First-principles data

W2ReMoS7Se in Pm, #6 / LDA (remark: doubtful: it includes the strain energy of another functional's geometry) / enthalpy of mixing ΔH_mix from the Pm end members W2Mo2S7Se and W2Re2S7Se: -2.814 meV per atom